CCHCC* → CHC* + C2* on Si-terminated PtSi(011) (b < a < c) / harmonic transition-state theory on r2SCAN+rVV10//rev-vdW-DF2 (remark: the same calculation in rev-vdW-DF2 missed its lab check on barriers) / log10 of the forward rate constant in s⁻¹ (200 °C) -8.6 / log10 of the forward rate constant in s⁻¹ (300 °C) -4.7 / log10 of the forward rate constant in s⁻¹ (400 °C) -2.0 / log10 of the backward rate constant in s⁻¹ (300 °C, per site at unit coverages) 5.2
the reaction cyclo[C(C(C)(CH3))CHCHC(CH2)CHCH]* → cyclo[C(C(C)(CH3))CHCC(CH2)CHCH]* + H* on Ru(0001) / harmonic transition-state theory on RPBE//rev-vdW-DF2 / log10 of the forward rate constant in s⁻¹ (200 °C) 4.3 / log10 of the forward rate constant in s⁻¹ (300 °C) 5.8 / log10 of the forward rate constant in s⁻¹ (400 °C) 6.9 / log10 of the backward rate constant in s⁻¹ (300 °C, per site at unit coverages) 8.1
SiFN(CH3)2(a) → N(CH3)2(a) + SiF(a) on the (110) face of CsCl-prototype RuSi terminated by both Ru and Si / harmonic transition-state theory on optB88-vdW//rev-vdW-DF2 (remark: the same calculation in rev-vdW-DF2 missed its lab check on barriers) / log10 of the forward rate constant in s⁻¹ (200 °C) 2.8 / log10 of the forward rate constant in s⁻¹ (300 °C) 4.6 / log10 of the forward rate constant in s⁻¹ (400 °C) 5.9 / log10 of the backward rate constant in s⁻¹ (300 °C, per site at unit coverages) 11.9
Si2H6(ads) → SiH3SiH2(ads) + H(ads) on Mo(110) at a (CH3)3CN precoverage of 2.9 nm⁻², slab cell with a surface area of 1.75 nm² / harmonic transition-state theory on rev-vdW-DF2 (remark: this method missed its lab check on clean surfaces' barriers; it may split as it lands; the saddle is mainly another motion than the bond's breaking) / log10 of the forward rate constant in s⁻¹ (200 °C) 8.7 / log10 of the forward rate constant in s⁻¹ (300 °C) 9.2 / log10 of the forward rate constant in s⁻¹ (400 °C) 9.6